Simulation summary

With PBE+D3, we obtain for monoclinic GaAl$_{2}$Li$_{3}$O$_{6}$ (space group C2/m) a mixing energy relative to LiGaO$_{2}$ and LiAlO$_{2}$ in the P4/mmm structure of 4.521 meV/atom.